Measurements on CuGaSiSe4 (tetragonal) find a density of 4.74 g/cm³. At the r2SCAN+rVV10 level, CuGaSiSe$_4$ in I-4, no. 82 shows a crystallographic density D$_x$ of 4.97 g/cm^3, an energy above the convex hull of competing phases of 0 meV/atom and a cohesive energy (E$_{coh}$) of 3.79 eV per atom. At the r2SCAN+rVV10 level, ZrSnS$_4$ in P2/m, no. 10 shows a crystallographic density D$_x$ of 4.05 g/cm^3, an energy above the convex hull of competing phases of 66 meV/atom and a cohesive energy (E$_{coh}$) of 4.72 eV per atom. According to r2SCAN meta-GGA, NaY(CO$_3$)$_2$ (sodium yttrium carbonate) in P-42m, no. 111 has a crystallographic density D$_x$ of 2.36 g/cm^3, an energy above the convex hull of competing phases of 93 meV/atom and a cohesive energy (E$_{coh}$) of 5.93 eV per atom. At the GGA-PBE level, Gd$_2$OS$_2$ in P2$_1$/c, no. 14 shows a crystallographic density D$_x$ of 6.50 g/cm^3, an energy above the convex hull of competing phases of 7 meV/atom and a cohesive energy (E$_{coh}$) of 5.93 eV per atom. At the r2SCAN meta-GGA level, YbUTa$_3$Ge$_4$ in P2$_1$, no. 4 (spin polarization neglected) shows a crystallographic density D$_x$ of 12.51 g/cm^3, a cohesive energy (E$_{coh}$) of 5.67 eV per atom and a density of states at the Fermi level of 1.077 per eV per atom. According to r2SCAN meta-GGA, RbKTe$_2$ in P-6m2, no. 187 has a crystallographic density D$_x$ of 3.44 g/cm^3, an energy above the convex hull of competing phases of 0 meV/atom and a cohesive energy (E$_{coh}$) of 2.56 eV per atom. According to r2SCAN meta-GGA, Ni$_3$In$_2$ in P6$_3$/mmc, no. 194 has a crystallographic density D$_x$ of 8.93 g/cm^3, an energy above the convex hull of competing phases of 22 meV/atom, a cohesive energy (E$_{coh}$) of 3.91 eV per atom and a density of states at the Fermi level of 0.28 per eV per atom. At the GGA-PBE level, HfTaIr in P4/nmm shows a crystallographic density D$_x$ of 16.24 g/cm^3, an energy above the convex hull of competing phases of 234 meV/atom, a cohesive energy (E$_{coh}$) of 7.72 eV per atom and a density of states at the Fermi level of 1.32 per eV per atom.